At the RPBE level, C-doped Σ13 (431)[-111] symmetric tilt grain boundary in bcc W (area per solute atom of 1.02 nm²) (remark: the same calculation in r2SCAN missed its lab check) shows an energy change on moving the solute from an interstitial site in bulk W to the most stable segregation site of -2.08 eV.